H/Si(100)-(2×1) at 1 ML coverage (one H on each dimerized Si), band of the C-H stretch of CH2 bonded to C and N (the lower in wavenumber of 2 such; one mode per cell) at the reacting site after the step Si-H* + Hf(NEtMe)4 → Si-NEtMe* + HfH(NEtMe)3, 1.2 nm² cell by r2SCAN+rVV10 (remark: not checked against measurements; the product may have lower forms) → infrared intensity per cell for polarization perpendicular to the surface 0.6 km/mol
amorphous InGaZnO4 with 6.9 OH per nm², band of the antisymmetric deformation of CH3 bonded to Si (4 modes per cell) at the reacting site before the step O-H* + O-SiMe2(NMe2)* → (O)2SiMe2* + HNMe2 (earlier: SiMe2(NMe2)2 binds at O-H and loses NMe2 as HNMe2), 1.2 nm² cell by DFT (PBEsol) (remark: not checked against measurements; one small patch, and a learned potential made the glass; rough, from few k-points) → IR band intensity per simulation cell (sum over both field directions parallel to the surface) 26 km/mol
α-cristobalite SiO2(101) surface with 4.9 single silanol groups per nm², band of the O-H stretch of weakly hydrogen-bonded OH bonded to Si (the higher in wavenumber of 2 such; 2 modes per cell) at the reacting site before the step O-H* + RuCp2 → O-Ru(C5H5)* + CpH, 1.6 nm² cell by DFT (PBEsol) (remark: not checked against measurements) → infrared intensity per cell for polarization perpendicular to the surface 3.4 km/mol
clean (0001) surface of ruthenium, band of the Co-C stretch of CH bonded to two C and Co (mixed with the skeletal bend at CH bonded to two C and Co; one mode per cell) at the reacting site after the step CoCp(CO)2 → Co(C5H5)(CO)* + CO*, 1.0 nm² cell by DFT (PBEsol) (remark: not checked against measurements; the product may have lower forms) → infrared intensity per cell for polarization perpendicular to the surface 0.0 km/mol
β-Si3N4(0001) with NH2 and NH coverages of 6.0 and 6.0 nm⁻², band of the scissor of NH2 bonded to Hf and Si (3 modes per cell) at the reacting site after the step N-H* + HfI4 → N-HfI3* + HI, 1.5 nm² cell by rev-vdW-DF2 (remark: not checked against measurements; the product may have lower forms) → infrared intensity per cell for polarization perpendicular to the surface 6.2 km/mol
clean (111) surface of aluminum, band of the antisymmetric Ru-C stretch of C bonded to O and Ru (mixed with the skeletal bend at C bonded to three C and Ru; 2 modes per cell) at the reacting site after the step Ru(dmbd)(CO)3 → Ru(dmbd)(CO)2* + CO* (dmbd = 2,3-dimethylbutadiene), 1.1 nm² cell by r2SCAN+rVV10 (remark: not checked against measurements; the product may have lower forms) → infrared intensity per cell for polarization perpendicular to the surface 5.4 km/mol
clean (111) surface of iridium, band of the Ir-F stretch of F bonded to Ir (one mode per cell) at the reacting site before the step F* + H* → HF (earlier: HF dissociates at a bond to H), 1.0 nm² cell by rev-vdW-DF2 (remark: not checked against measurements) → infrared intensity per cell for polarization perpendicular to the surface 18 km/mol
Ge(001)-2×1 surface without adsorbates, band of the rock of AsH2 bonded to Ge (one mode per cell) at the reacting site after the step AsH3(g) → AsH2* + H* (at the two atoms of one dimer (bare Ge and bare Ge)), 2.6 nm² cell by rev-vdW-DF2 (remark: not checked against measurements; the product may have lower forms) → infrared intensity per cell for polarization perpendicular to the surface 1.4 km/mol
bare α-Al2O3(0001), band of the Al-O stretch of O bonded to three Al and Hf (mixed with the antisymmetric Al-O stretch of O bonded to three Al and Hf; Hf-O stretch of O bonded to three Al and Hf; one mode per cell) at the reacting site after the step HfCl4 → HfCl3* + Cl*, 1.4 nm² cell by DFT (PBEsol) (remark: not checked against measurements; other bonds also changed, which the equation doesn't show; the product may have lower forms; rough, from few k-points) → IR band intensity per simulation cell (sum over both field directions parallel to the surface) 230 km/mol
clean (110) surface of molybdenum, band of the up-and-down vibration of H bonded to three Mo (mixed with the in-plane vibration of H bonded to three Mo; one mode per cell) at the reacting site before the step Me* + H* → CH4 (earlier: CH4 dissociates at a bond to H), 1.1 nm² cell by r2SCAN+rVV10 (remark: not checked against measurements) → infrared intensity per cell for polarization perpendicular to the surface 0.4 km/mol